Crystal, Space group, System, Theory, ⟨dNN⟩ [Å], Thickness d from the bottommost to the topmost atom [Å], Average interlayer distance d [Å]
1T-CrTe2, P-3m1, "sheet, 3 layers", rev-vdW-DF2, 2.684, 15.45, 6.128